Computed values

Compound	Symmetry	Case	Functional	on-site force constant of Mg along the softest direction [eV/Å²]	Intermediate principal value of the onsite force-constant tensor Φ_ii of the magnesium atom [eV/Å²]	Largest eigenvalue of the on-site force-constant matrix of Mg [eV/Å²]
α-Ga2O3	R-3c	Mg on Ga's site, charge +1	HSE06	9.6	13.0	23.2